Simulation summary

At the HSE06 ΔSCF on r2SCAN geometries level, a fluorine-for-tellurium substitution (F_Te) in CdTe (charge +1, atom: Cd with 3 Te at 2.76 Å, 4.1 Å from the defect) (remark: such values missed their lab check, which had only other elements) shows a Cd 3d core-level binding energy shift from the defect-free crystal of 0.74 eV.